Calculated properties

crystal & space group & functional & lowest optical phonon at the zone centre (negative if imaginary) [cm⁻¹] \\
\hline
ordered Mg0.5Cd0.25Zn0.25S & #160 & DFT (PBEsol) & 68.12 \\